gas-phase reaction ZnMe(OtBu) → ZnMe(OH) + Me2C=CH2 | transition-state theory on CCSD(T)//PBE0-D3(BJ) (remark: not checked against measurements) | log10 of the high-pressure rate constant in s⁻¹ (200 °C): -15.0 | log10 of the high-pressure rate constant in s⁻¹ (300 °C): -9.9 | log10 of the high-pressure rate constant in s⁻¹ (400 °C): -6.3
amorphous InGaZnO<sub>4</sub> cooled from the melt at 3 K/ps, Ga atom (bonded to 4 O; 3.53 Å from the defect) at interstitial H (charge -1; as H on metal; nearest metals Zn at 1.6 Å, Zn at 1.9 Å, In at 2.5 Å, Zn at 2.7 Å and In at 2.8 Å) | r2SCAN meta-GGA (remark: such values missed their lab check; a learned potential made the glass; usually not the lowest form at this charge; includes a lasting rearrangement of the glass) | quadrupole coupling C_Q of ⁷¹Ga: 13.8 MHz | field-gradient asymmetry η: 0.73
Si, substitutional manganese atom (Mn<sub>Si</sub>), charge +1, spin 1, about Td symmetry, nucleus: Si with 4 Si at 2.36 Å, 5.95 Å from the atom with the most spin, mean of 12 alike | HSE06 hybrid DFT (remark: may be spin-contaminated; the isotropic part lacks core polarization) | isotropic ²⁹Si hyperfine coupling a: 3.17 MHz | axial ²⁹Si hyperfine coupling b (A∥ = a + 2b): 1.73 MHz
gas-phase reaction NiHI → Ni + HI | ωB97M(2)//PBE0-D3(BJ) (remark: not checked against measurements; spin-orbit coupling is treated only roughly; a ground state's spin is unsure) | reaction enthalpy at 298 K: 205.8 kJ/mol
surface reaction Mo(NH<sub>2</sub>)Cl(ads) + H(ads) → Mo(NH<sub>2</sub>)(ads) + HCl(ads) on Mo/N-terminated β-Mo<sub>2</sub>N(001) | harmonic transition-state theory on optB88-vdW//rev-vdW-DF2 (remark: the same calculation in rev-vdW-DF2 missed its lab check on barriers; the saddle is only one stage's, and another may be higher; DFT didn't follow the whole path) | log10 of the backward rate constant in s⁻¹ (300 °C, per site at unit coverages): 9.9
the reaction 1/2 [IrCl3]2(g) + 3/14 Si3H8(g) → Ir(s) + 9/14 SiHCl3(g) + 15/14 HCl(g) | ωB97M-V with measured sublimation enthalpies (remark: this method missed its lab check) | reaction enthalpy at 298 K: -4.14 eV
AlN, germanium substituting for nitrogen (Ge<sub>N</sub>), charge 0, spin 1/2, about C1 symmetry, nucleus: N with 4 Al at 1.87 to 1.89 Å, 3.13 Å from the atom with the most spin, mean of 2 alike | r2SCAN on HSE06 geometries | quadrupole coupling eQVzz/h of ¹⁴N: -0.55 MHz | net spin on the atom (in its Voronoi cell): 0.032 electrons
MoCl<sub>5</sub>* on H-precovered Mo(110), 10.7 H nm⁻², A = 1.12 nm² | r2SCAN+rVV10//rev-vdW-DF2 (remark: the same calculation in rev-vdW-DF2 missed its lab check on clean surfaces; the layer rearranges into a higher form than its reference, and a lower one may exist; an adsorbed state may be short-lived; it may split as it lands; a ligand has nearly left the adsorbed molecule) | adsorption energy (negative if bound): -5.20 eV | change in adsorption energy from the clean surface (positive if weaker): 1.75 eV
a single W adatom at a B step (with a triangular microfacet) of Pt(111) | RPBE (remark: the same calculation in r2SCAN+rVV10 missed its lab check on barriers; the adatom is metastable, as it's lower once it enters or rearranges the surface; the program warned about an electronic state) | barrier for descending the step by exchange, from its upper edge: 0.244 eV | Ehrlich-Schwoebel barrier by exchange (descent saddle less terrace saddle): -0.024 eV
monoclinic O<sub>2</sub>Zr (P2<sub>1</sub>/c), magnesium hopping between interstitial positions, path: the lowest for long-range travel, charge +2 | r2SCAN meta-GGA (remark: a rival form or path lies close; not checked against measurements) | migration volume (positive if pressure raises the barrier): 8.2 Å³ | slope of the migration barrier with tensile biaxial strain in the (001) plane: -82 meV/% | slope of the migration barrier with tensile strain under uniaxial stress along [100]: -38 meV/%
clean ruthenium (0001) surface, reaction [CHO2]* + Hf(NMe2)4 → NMe2* + [CHO2]Hf(NMe2)3* (Hf(NMe2)4 = tetrakis(dimethylamido)hafnium) at a full inhibitor layer of HCOOH (bound by HCOOH → CHO2* + ½ H2; 7.6 per nm²), supercell area of 1.57 nm² | optB88-vdW//r2SCAN+rVV10 (remark: not checked against measurements; includes a rearrangement of the surface) | reaction energy (from the separated reactants to the adsorbed products): -0.53 eV
C (Fd-3m), vacancy of C next to interstitial H, charge -1, spin 1, about C3v symmetry, nucleus: C with 3 C at 1.49 to 1.50 Å, with the most spin, mean of 3 alike | HSE06 hybrid DFT | principal ¹³C hyperfine value (smallest in size): 88.0 MHz | principal ¹³C hyperfine value (middle in size): 88.2 MHz | principal ¹³C hyperfine value (largest in size): 171 MHz | core-polarization part of the isotropic ¹³C hyperfine coupling: -31.0 MHz
clean tungsten (110) surface, reaction MoCl5 → MoCl4* + Cl* at a full inhibitor layer of aniline (bound by aniline → C6H6N* + ½ H2; 2.0 per nm²), 1.48 nm² supercell, gas pressure 10 Pa | transition-state theory on optB88-vdW//r2SCAN+rVV10 (remark: not checked against measurements; an unconfirmed saddle; its electronic state is in doubt; other bonds change too; with estimated vibrations) | log10 of the net rate per site in s⁻¹, ignoring competing reactions (250 °C): 4.1 | log10 of the net rate per site in s⁻¹, ignoring competing reactions (400 °C): 4.1 | log10 of the net rate per site in s⁻¹, ignoring competing reactions (550 °C): 4.0
bilayer of WSSe (S-W-Se from the bottom) on MoSSe (S-Mo-Se from the bottom) in AbA BcB stacking, site letters run upward, cations lowercase and anions uppercase, layers constrained to equal in-plane lattice constants | r2SCAN+rVV10 (remark: not checked against measurements) | valence band maximum relative to the vacuum above (at Γ): -4.694 eV | share of the valence band maximum on layer 1 from the bottom: 73 % | share of the valence band maximum on layer 2 from the bottom: 27 % | conduction band minimum relative to the vacuum above (at K): -3.466 eV | share of the conduction band minimum on layer 1 from the bottom: 0.00 % | share of the conduction band minimum on layer 2 from the bottom: 100 %
zinc-blende Ge<sub>0.5</sub>Si<sub>0.5</sub>, rhenium substituting for germanium (Re<sub>Ge</sub>), each chemical potential set to the energy per atom of the pure element | rev-vdW-DF2 with HSE06 band edges (remark: not checked against measurements) | formation energy with Fermi level in mid gap: 2.23 eV | most stable charge with Fermi level in mid gap: -1 e
N dangling bond bonded to three Ga in the SiO<sub>2</sub>/GaN(1-100) interfacial region, 0.8 Å into the GaN from interface 1, total charge 0, reaction: N• + H2 → N-H + H | LC-ωPBE (remark: one path at one site in one model; the products have a lower arrangement; not checked against measurements) | energy of the final state relative to the neutral dangling bond alone and H2 in the gas: -0.29 eV
SiCl<sub>4</sub>/β-Ga<sub>2</sub>O<sub>3</sub>(010) (clean surface), molecularly adsorbed at 0.73 per nm² | RPBE-D3//r2SCAN+rVV10 (remark: not checked against measurements; the surface is metastable, as it has a lower form; at best metastable, as a reacted form is lower in r2SCAN+rVV10) | adsorption energy (negative if bound): -1.36 eV
non-crystalline In–Ga–Zn oxide with [In]:[Ga]:[Zn] = 10:1:1, In atom (bonded to 5 O; 2.86 Å from the defect) at interstitial H (charge -1; as a hydroxyl; nearest metals Zn at 2.3 Å, Ga at 2.4 Å, In at 2.6 Å, In at 2.6 Å and In at 2.9 Å) | r2SCAN meta-GGA (remark: such values missed their lab check, which had only other elements; a learned potential made the glass; it may ionize in a larger cell; metals trap two of the electrons, and in HSE06 such forms are almost never as stable as charge +1; includes a lasting rearrangement of the glass) | quadrupole coupling C_Q of ¹¹⁵In: 203 MHz | field-gradient asymmetry η: 0.51
cubic CoSi<sub>2</sub> (Fm-3m), cobalt interstitial (Co<sub>i</sub>) | PBEsol + defect scattering theory (remark: not checked against measurements) | residual resistivity in the dilute limit: 5.30 μΩ cm per at.%
isolated Cu adatom on Cu(100) with 0.25 ML of Ga substituted into the surface layer | GGA-PBEsol (remark: the same calculation in r2SCAN+rVV10 missed its lab check on metal adatoms; the added element's arrangement is assumed) | adsorption energy from the free atom (negative if bound): -3.308 eV
Me-amd adsorbed on Al-terminated θ-CuAl2(001), Me-amd: N,N'-dimethylacetamidinate | rev-vdW-DF2 (remark: this method missed its lab check) | formation energy (against CH4(g), NH3(g) and H2(g)): 2.38 eV
CrCp2 adsorbed on α-cristobalite SiO2(101) with 4.9 single silanols per nm², coverage 0.61 per nm², intact | r2SCAN+rVV10 | net Bader charge on the adsorbate: 0.06 e | vacuum level shift on adsorption: -0.37 eV | magnitude of the adsorbate's Hirshfeld spin moment: 1.97 μB
magnesium–germanium neutral-atom pair in isolation, lowest of the calculated electronic states | scalar-relativistic r2SCAN | highest occupied orbital energy (0.2 Å apart): -4.15 eV | highest occupied orbital energy (0.25 Å apart): -3.96 eV | highest occupied orbital energy (0.3 Å apart): -4.19 eV | highest occupied orbital energy (0.35 Å apart): -4.86 eV | highest occupied orbital energy (0.4 Å apart): -6.46 eV | highest occupied orbital energy (0.45 Å apart): -6.43 eV
cubic RuTi (Pm-3m), vacancy-assisted cobalt migration, occupying the Ru lattice site, associated with a missing Ru atom | r2SCAN meta-GGA (remark: this method missed its lab check; an upper bound) | activation energy of diffusion at a fixed vacancy concentration: 4.17 eV